Computed values

At the r2SCAN level, C14 NbCo2 shows a largest atom-resolved magnetic moment of 1.82 μ_B, a magnetization of 1.13 T, an unsigned degree of spin polarisation at EF of 45 % and a lowest energy among non-FM spin configurations, referenced to FM of 27 meV per magnetic atom.

At the r2SCAN level, orthorhombic YCoNi4 [Pmc2_1, No. 26] shows a theoretical density of 7.90 g/cm³, an energy relative to the most stable decomposition products of 51 meV atom⁻¹, a cohesive energy of 4.79 eV atom⁻¹ and a total DOS at the Fermi energy of 0.81 per eV per atom.

At the r2SCAN+U level, MgV2Cl6 [R3] shows a formation enthalpy of -1.7 eV atom⁻¹.

According to r2SCAN, tetragonal Mg3Pt4Cd [P4/mmm, No. 123] has a theoretical density of 12.63 g/cm³, a cohesive energy of 4.40 eV atom⁻¹ and a total DOS at the Fermi energy of 0.225 per eV per atom.

At the PBE level, LiLa2DyS5 [Cmc21] shows a theoretical density of 4.98 g/cm³.

According to r2SCAN, FeSi-type CrSi (spin-restricted) has a bulk modulus B0 of 221 GPa.

At the r2SCAN level, rhombohedral Ca4CoO5 [R-3m, No. 166] shows a net magnetic moment μ of 0.0 Bohr magnetons per atom.

According to r2SCAN, orthorhombic ZrMnSi2 [Immm, No. 71] has a theoretical density of 5.67 g/cm³, a cohesive energy of 5.21 eV atom⁻¹ and a total DOS at the Fermi energy of 0.37 per eV per atom.

At the r2SCAN level, cubic VTeI [F-43m, No. 216] shows a formation enthalpy of -0.6 eV atom⁻¹.

According to rev-vdW-DF2, triclinic Se8IBr [P1, No. 1] has a formation enthalpy of 0.0 eV atom⁻¹.

At the r2SCAN+rVV10 level, rhombohedral PdICl [R-3, No. 148] shows a theoretical density of 5.46 g/cm³, an energy relative to the most stable decomposition products of 14 meV atom⁻¹ and a cohesive energy of 2.88 eV atom⁻¹.

At the r2SCAN+rVV10 level, monoclinic TlHgSbTe3 [Cc, No. 9] shows a theoretical density of 7.73 g/cm³ and a cohesive energy of 2.43 eV atom⁻¹.

According to r2SCAN+rVV10, orthorhombic K2HgTe2 [Ibam, No. 72] has a bulk modulus B0 of 19 GPa.

According to HSE06, orthorhombic RbFeO2 [Pna2_1, No. 33] has an electronic band gap at the HSE06 level of 4.76 eV.

At the r2SCAN level, monoclinic CsTiNbO5 [C2/m, No. 12] shows a theoretical density of 4.68 g/cm³, an energy relative to the most stable decomposition products of -19 meV atom⁻¹ and a cohesive energy of 6.22 eV atom⁻¹.

According to r2SCAN, tetragonal AgPaF6 [P4_2/m, No. 84] has a net magnetic moment μ of 0.0 Bohr magnetons per atom.